{"compound": "Ba2LaTaO6", "space_group": "R-3", "system": "+0.8% uniaxial strain along [1-100]", "method": "HSE", "remark": "doubtful: the cells may differ in a second way, such as a distortion that only some of them made, so their differences needn't come from the stated change", "shortest bond length from Ba to its first coordination sphere [angstrom]": 2.703, "distance from Ba to its farthest first-shell neighbor [angstrom]": 2.784}